DFT results

a mean-field microkinetic model on rev-vdW-DF2 (worse than guessing on published processes) predicts that the (EtCp)Rh(CO)2/purge/N2H4/purge sequence for thermal ALD of Rh on Rh(111) (doses: 10 Pa for 2 s then 100 Pa for 10 s, with 5 s purges) (remark: this model missed its lab check; the model has no sink for the precursor's carbon, so any that stays limits growth; self-limited growth) has a net areal density of Rh atoms added per cycle at 400 °C of 5.1 atoms/nm².